GeSiO$_{4}$ (space group Cmmm)
functional: r²SCAN
mean electronic dielectric constant ε$_{∞}$: 3.608
long-wavelength index of refraction (isotropic average): 1.899

Cu$_{2}$SnCl$_{6}$ (space group R3), (0001) in-plane biaxial strain of +1.5%
functional: HSE06+D3(BJ)
computed minimum vertical band gap: 2.409 eV
energy relative to the unstrained structure: 2.053 meV per atom
mean in-plane normal stress in the tension-positive convention: 0.946 GPa

LaScRh (space group P4/nmm)
functional: PBEsol
formation energy from the elements: -0.6 eV atom⁻¹

NaHBrI (space group Pm)
functional: evGW@r2SCAN
computed band gap: 6.7 eV

V$_{2}$Al$_{3}$ (space group P4/m)
functional: MS-B86bl
near-Fermi-level density of states (DOS, window half-width ≈ 0.2 eV): 0.638 states/eV per atom

InBN$_{2}$ (space group P$\bar{4}$m2), under an applied pressure of 3 GPa
functional: LDA
computed minimum vertical band gap: 0.857 eV

ZrNi$_{2}$Cu$_{3}$ (space group Cmmm)
functional: r²SCAN
lattice constant a: 4.737 Å
b-axis length: 8.203 Å
lattice constant c: 4.039 Å
ρ$_{calc}$: 8.447 g/cm³
mean nearest-neighbor separation: 2.453 Å
average bond length from Zr to its 6 closest atoms: 2.735 Å

CuAgHgGeSe3Te (space group P1)
functional: optB88-vdW
near-Fermi-level density of states (DOS, window half-width ≈ 0.4 eV): 0.170 states/eV per atom

full-Heusler ZrRu$_{2}$Sn, (001) in-plane biaxial strain of -1%
functional: HSE06
remark: doubtful
computed band gap: 0.4 eV

Zn$_{4}$SeTe$_{3}$ (space group Pmm2)
functional: r2SCAN+D4
lowest Γ-point phonon frequency excluding acoustic modes (imaginary reported as negative): 50.81 cm^-1
mean electronic dielectric constant ε$_{∞}$: 7.546
long-wavelength index of refraction (isotropic average): 2.747

GeSc$_{2}$STe$_{3}$ (space group R3m), (0001) in-plane biaxial strain of -0.5%
functional: r2SCAN+rVV10
near-Fermi-level density of states (DOS, window half-width ≈ 0.2 eV): 0.242 states/eV per atom
energy relative to the unstrained structure: 0.452 meV per atom
mean in-plane normal stress in the tension-positive convention: -0.559 GPa

SnGe$_{4}$C (space group P3m1)
functional: SCAN
near-Fermi-level density of states (DOS, window half-width ≈ 0.2 eV): 0.168 states/eV per atom